{"compound": "zinc-blende Ge0.5Si0.5", "system": "Cr-for-Ge substitution, ordered configuration, -1 charge state, 3 unpaired spins, carrier scattering excluded, defect density 1e20 cm⁻³", "method": "r²SCAN + T-matrix and Boltzmann transport", "remark": "this method missed its lab check on dopants that give free carriers; leaves out scattering by the defect's spin or reorientation; rough, as its electronic state depends on the k-points; the real, disordered material conducts heat much less well", "κL (300 K, defect mass perturbation only) [W/(m K)]": 114, "lattice thermal conductivity at room temperature with defect scattering from force-constant changes only [W/(m K)]": 25.3}
{"compound": "interfacial As dangling bond backed by three Ga, with Cl added, in HfO2/GaAs(110)", "system": "depth 1.1 Å in GaAs, interface 2 = lower (110) GaAs face meeting HfO2", "method": "DFT (r2SCAN)", "remark": "one site in one model; a lower structure may be missing; the passivant doesn't stay bonded at the defect; the defect moves or rebonds away from this site; its depth differs with its charge; the same calculation in HSE06 missed its lab check", "-1/-2 trap level above the GaAs valence band edge [eV]": 0.23}
{"compound": "a single Pt adatom at a close-packed step of Ir(100)", "method": "transition-state theory on r²SCAN+rVV10", "remark": "this method missed its lab check on barriers", "hopping rate per path along the step edge, at its foot, at 25 °C [s⁻¹]": 0.22, "hopping rate per path along the step edge, at its foot, at 100 °C [s⁻¹]": 100, "hopping rate per path along the step edge, at its foot, at 250 °C [s⁻¹]": 110000, "hopping rate per path along the step edge, at its foot, at 400 °C [s⁻¹]": 5e+06}
{"compound": "interstitial O near the interfaces of the HfO2/SiO2 stack on Si(110)", "system": "0.4 Å into the Si from interface 1, the upper (110) face of Si against SiO2, bonded to 2 Si at charge 0, Fermi level at the VBM of Si, against O2 molecules", "method": "hybrid DFT (HSE06)", "remark": "one site in one model; not checked against measurements", "formation energy for a defect charge of 0 [eV]": -3.66}
{"compound": "H at an interstitial site in amorphous Sn-Zn oxide (Sn:Zn = 1:1 at. ratio)", "system": "155-atom cell, configuration 5, Fermi energy at the conduction band edge, ½H2 reference", "method": "HISS", "remark": "a learned potential made the glass; the activation energy is too high, to judge by measurements on In-Ga-Zn oxides", "formation energy of the most stable site plus percolation barrier for migration, charge +1 [eV]": 0.54}
{"compound": "the reaction MoH2Cp2* → MoHCp2* + H* on Si-terminated Mo5Si3(110)", "method": "rev-vdW-DF2", "dTS(Mo-H), breaking bond [Å]": 2.42, "magnitude of the TS imaginary frequency with the slab atoms held fixed [1/cm]": 634, "net Bader charge of the adsorbate at the transition state [e]": -0.06, "ZPE correction to the forward barrier [eV]": -0.08}
{"compound": "trinickel silicide (Ni3Si)", "space_group": "No. 221", "system": "vacancy-mediated Na diffusion, Ni-site substitutional–vacancy pair, vacancy also on the Ni site", "method": "PBEsol on r²SCAN geometries", "remark": "not checked against measurements", "solute–vacancy binding enthalpy at 0 K (positive when the pair is bound) [eV]": 0.52}
{"compound": "Mo(110) (clean)", "system": "band of the antisymmetric Mo-N stretch of N bonded to C and three Mo (the lower in wavenumber of 2 such; one mode per cell) at the reacting site after the step NMe2* → NMe* + CH3* (earlier: NMe2 is adsorbed alone), cell area 1.1 nm²", "method": "rev-vdW-DF2", "remark": "not checked against measurements; the product may have lower forms", "infrared intensity per cell for polarization perpendicular to the surface [km/mol]": 0.0}
{"compound": "magnesium aluminum oxide spinel", "system": "Re-for-Al substitution", "method": "DD-RSH-CAM", "remark": "spin-orbit coupling matters here, and is left out; less sure for a partly filled d or f shell; the host's gap may be too wide", "acceptor ionization energy (0/-1) [eV]": 7.31, "(0/-1) thermodynamic transition level below the conduction band edge [eV]": 1.92, "(-1/-2) thermodynamic transition level above the valence band edge [eV]": 8.49, "(-1/-2) thermodynamic transition level below the conduction band edge [eV]": 0.74}
{"compound": "gaseous GeH3(OiPr)", "system": "name: isopropoxygermane", "method": "binary-encounter-Bethe (BEB) theory on G0W0 levels//ωB97X-D3(BJ)", "remark": "not checked against measurements", "k_ion (Maxwellian electrons, kBT = 2 eV) [m³/s]": 2.5e-16, "k_ion (Maxwellian electrons, kBT = 3 eV) [m³/s]": 2.4e-15, "k_ion (Maxwellian electrons, kBT = 5 eV) [m³/s]": 1.8e-14, "k_ion (Maxwellian electrons, kBT = 10 eV) [m³/s]": 1e-13}
{"compound": "aluminum nitride (AlN)", "system": "C-for-N substitution neighboring a Zn-for-Al substitution, charge -1, spin 1/2, about C3v symmetry, nucleus: Al with 3 N at 1.89 to 1.92 Å and 1 C at 1.91 Å, 1.91 Å from the atom with the most spin, mean of 3 alike", "method": "DD-PBE0 on HSE06 geometries", "remark": "the isotropic part lacks core polarization", "isotropic component of the aluminum-27 hyperfine interaction [MHz]": -25.5, "b(²⁷Al) = (A∥ − A_iso)/2 [MHz]": 1.86}
{"compound": "hafnium monocarbide (HfC)", "space_group": "No. 225", "system": "Cr impurity, chemical-potential range limited by precipitation of the pure elements or by vacancies forming spontaneously, without other compounds as competing phases", "method": "RPBE on r²SCAN geometries", "remark": "not checked against measurements", "activation energy for interstitial diffusion at equilibrium under Hf-rich conditions, referenced to the most stable site [eV]": 5.60, "activation energy for interstitial diffusion at equilibrium under C-rich conditions, referenced to the most stable site [eV]": 6.72}
{"compound": "clean (001) face of ZrO2 in the monoclinic phase", "system": "O atom (in ClMoO2; bonded to Mo, and to Zr of the surface; O-Mo 1.77 Å, O-surface Zr 2.20 Å) of reacted MoO2Cl2 (split into ClMoO2 (on O and Zr) and Cl (on Zr)), θ = 0.93 nm⁻²", "method": "HSE06 ΔSCF on r²SCAN+rVV10 geometries", "remark": "not checked against measurements; the surface is metastable, as it has a lower form; other products may be lower", "O 1s binding energy shift relative to O bonded to Mo in gas-phase MoO2Cl2 [eV]": -2.17}
{"compound": "bare Ta(110)", "system": "surface Ta atom (bonded to 10 Ta, and to 2 O of the adsorbate; 0.1 Å above the adsorbate-free surface's top heavy atom) beside intact adsorbed HCOOH, coverage 0.81 per nm²", "method": "r²SCAN on r²SCAN+rVV10 geometries", "Bader charge on Ta in the ground state [e]": 0.28, "Bader charge of Ta with the core hole (hole charge included) [e]": -0.39}
{"compound": "Re5 cluster on Pt(111)", "system": "minimum-energy configuration found, non-reacted with the surface", "method": "DFT (PBEsol)", "remark": "the same calculation in r2SCAN+rVV10 missed its lab check", "energy per atom to break the cluster up completely into isolated adatoms on the surface [eV]": 1.37, "detachment energy of one atom to an isolated adatom [eV]": 1.95, "E_f/atom, referenced to the bulk metal [eV]": 1.63, "mean adsorption energy per atom relative to free atoms (positive = exothermic) [eV]": 7.16, "E_3 + E_2 − EN (adsorbed clusters, N the total number of atoms) [eV]": 2.70}
{"compound": "gallium(III) phosphide (GaP)", "space_group": "No. 216", "system": "copper on the gallium sublattice at the Ga-core 30° Shockley partial dislocation, Burgers vector 1/6⟨112⟩, line along ⟨110⟩, glide plane (111), core structure: glide set, with its core atoms paired along the line, one defect per 15.4 Å of line", "method": "DFT (r2SCAN)", "d_min(Cu–X) in bulk, X = any neighboring atom, charge state -2 [Å]": 2.26, "Lowdin charge of Cu, bulk defect in charge state -2 [e]": 0.78}
{"compound": "silicon (Si)", "system": "substitutional Sn neighboring substitutional Zn, net spin moment: 1 μB for charge -1, 0 μB for charge -2", "method": "DD-r²SCAN", "remark": "such values missed their lab check", "photon energy of vertical emission on electron capture at charge -1, if radiative [eV]": 0.09, "optical ionization energy (vertical) for electron detrapping from charge -2 [eV]": 0.35, "photon energy of vertical emission on hole capture at charge -2, if radiative [eV]": 0.79, "vertical hole photoionization energy of the defect in charge state -1 [eV]": 1.06}
{"compound": "rhombohedral lanthanum aluminum oxide", "system": "F-for-O substitution neighboring a Sr-for-La substitution, ground-state configuration in each charge state", "method": "DFT (r2SCAN)", "remark": "rough, as the host's stress is far from linear; depends on the cell's size; not checked against measurements", "relaxation volume in charge state 0 [Å3]": 0.4, "rate of change of formation energy with (001) in-plane biaxial tensile strain at charge 0 [meV/%]": 132, "minimum ∂E_form/∂ε over orientations, uniaxial tension along [100] with lateral relaxation, charge state 0 [meV/%]": 28, "highest slope of formation energy vs. tensile strain among defect orientations, uniaxial stress along [100], charge 0 [meV/%]": 33}
{"compound": "hydroxylated m-HfO2(-111) surface (OH coverage: 2.3 nm⁻² terminal, 2.3 nm⁻² bridging)", "system": "band of the Hf-O stretch of OH bonded to Hf (mixed with the motion of the slab's own bonds; one mode per cell) at the reacting site before the step O-H* + Ru(EtCp)(dmpd) → O-Ru(EtCp)* + Hdmpd (dmpd = 2,4-dimethylpentadienyl), cell area 1.3 nm²", "method": "rev-vdW-DF2", "remark": "such values missed their lab check in r2SCAN+rVV10; less sure, as it couples to atoms that were held", "harmonic wavenumber [1/cm]": 518}
{"compound": "Ge wet-etch step modeled by Ge-Ge cleavage of the Ge(OH)2F-GeH3 cluster with HF in water", "system": "3 extra explicit H2O, [etchant] = 1 M, associative alternative to the lowest pathway found", "method": "r²SCAN-D4/SMD//B3LYP-D4", "remark": "this method missed its lab check; the vibrations don't confirm a saddle; ωB97M-V's barriers for Ge and SiGe are far above those from measured etch rates", "effective activation Gibbs energy at 25 °C (maximum rise above the lowest preceding minimum, reactants included) [kJ mol⁻¹]": 162.8}
{"compound": "beta-silicon nitride", "space_group": "No. 176", "system": "Os-for-Si substitution, charge +1, spin 1/2, about Cs symmetry, nucleus: Si with 4 N at 1.73 to 1.75 Å, 3.26 Å from the atom with the most spin, mean of 2 alike", "method": "r²SCAN on HSE06 geometries", "Voronoi spin population of the atom [electrons]": 0.008}
{"compound": "titanium monocarbide (TiC)", "space_group": "No. 225", "system": "bound O–vacancy pair, with the vacancy on the C site,, O coordination: 6 Ti, incl. E_f(V_C) vs. elemental C, O source: H2O, H2 released", "method": "RPBE on rescaled r²SCAN geometries", "remark": "not checked against measurements", "solution energy E_sol excluding zero-point energy [eV]": -1.43, "solution energy including r2SCAN zero-point energy [eV]": -1.65}
{"compound": "α-cristobalite SiO2(101) surface with 4.9 single silanols/nm²", "system": "etch step (*CH2)SiF(CH3)2 + HF(g) → *CH3 + SiF2(CH3)2(g) (HF breaking the last Si-C back bond), 1.63 nm² surface cell", "method": "rev-vdW-DF2//r²SCAN+rVV10", "remark": "not checked against measurements", "E_ads of the reactant (negative if bound) [eV]": -0.34, "overall reaction energy (isolated reactants to isolated products) [eV]": -1.10, "energy of reaction from infinitely separated reactants to surface-bound products prior to desorption [eV]": -1.46, "desorption energy E_des of the volatile product [eV]": 0.36}
{"compound": "gas-phase dissociative ionization e⁻ + MoCl4(thf)2 → MoCl3(thf)2⁺ + Cl + 2 e⁻", "system": "thf: tetrahydrofuran", "method": "ωB97M-V//ωB97X-D3(BJ)", "remark": "not checked against measurements", "0 K thermochemical threshold energy [eV]": 9.22}
{"compound": "gas-phase dissociative ionization e⁻ + NiH(dmamp) → Ni(dmamp)⁺ + H + 2 e⁻", "system": "dmamp: 1-dimethylamino-2-methyl-2-propoxo", "method": "PBE0-D3(BJ)//ωB97X-D3(BJ)", "remark": "not checked against measurements", "0 K thermochemical threshold energy [eV]": 9.00}
{"compound": "polar orthorhombic (Pca21) HfO2 with Y on 6.25% of the cation sites and Mo on 3.12% of the cation sites", "system": "stress-free, one quasi-random Hf29Y2MoO64 cell", "method": "r²SCAN+rVV10", "average dynamical charge of Y, Born (transverse) [e]": 4.02, "average dynamical charge of Hf, Born (transverse) [e]": 5.22, "average dynamical charge of Mo, Born (transverse) [e]": 6.28, "average dynamical charge of O, Born (transverse) [e]": -2.59}
{"compound": "amorphous GaZnO_x (Ga/Zn = 5/1)", "system": "O atom (bonded to 3 Ga at 1.82 to 2.12 Å), melt-quench model no. 5, without defects", "method": "LAK on r²SCAN geometries", "remark": "such values missed their lab check; a learned potential made the glass", "NQCC C_Q for ¹⁷O [MHz]": 4.94}
{"compound": "cubic diamond (carbon)", "system": "substitutional As neighboring substitutional N, charge +1, spin 1/2, about Cs symmetry, nucleus: C with 4 C at 1.53 to 1.54 Å, 3.71 Å from the atom with the most spin, mean of 2 alike", "method": "DD-PBE0 on HSE06 geometries", "A_iso(¹³C) [MHz]": 12.9, "b(¹³C) (where A∥ = a + 2b) [MHz]": 1.31, "Voronoi spin population of the atom [electrons]": 0.010}
{"compound": "bilayer of α-In2Se3-type In2S3 (fourfold side down) on α-In2Se3-type In2S3 (fourfold side up) in AcBbA AbBcA stacking", "system": "-2% in-plane biaxial strain, sites labeled bottom to top, uppercase for anions and lowercase for cations", "method": "rev-vdW-DF2", "remark": "not checked against measurements; a layer's own planes slip at some shifts, so it may keep its form only by symmetry", "relative stacking energy ΔE (reference: AcBbA BcCaB) [meV per unit cell]": 79.21, "interlayer spacing d (between the facing atomic planes) [Å]": 3.689}
{"compound": "distorted, bare (100) slab of cubic TaN", "system": "surface Ta atom (bonded to 5 N, and to Si of the adsorbate; 0.6 Å below the adsorbate-free surface's top heavy atom) beside intact adsorbed Si2Cl6, θ = 0.65 nm⁻²", "method": "RPBE ΔSCF on r²SCAN+rVV10 geometries", "remark": "its lab check passed, but had no case like this; the thin slab distorts; the surface is metastable, as it has a lower form; partly dissociated, with a bond stretched by over 18%; the slab is probably too thin, so it may be 0.4 eV off", "Ta 4f7/2 CLS relative to the substrate component [eV]": -0.28}
{"compound": "pristine (0001) facet of α-phase Al2O3", "system": "Cl atom (bonded to Al of the surface; one of 2 alike) of reacted WOCl4 (split into Cl2OW (on Al and O) and 2 × Cl (on Al)), θ = 0.73 nm⁻²", "method": "HSE06 ΔSCF on r²SCAN+rVV10 geometries", "remark": "not checked against measurements; other products may be lower", "Cl 2p3/2 binding energy shift relative to Cl bonded to W in gas-phase WOCl4 [eV]": -3.10}
{"compound": "Co(Me-amd)2 adsorbed on Co(0001)", "system": "Me-amd: N,N'-dimethylacetamidinate", "method": "detailed balance with unit sticking on r²SCAN+rVV10//rev-vdW-DF2", "remark": "the same calculation in rev-vdW-DF2 missed its lab check on binding energies; its magnetic state may differ from rev-vdW-DF2's; may be bound too weakly, as this method favours another spin", "log10 k_des(400 °C) in s⁻¹": -1.6}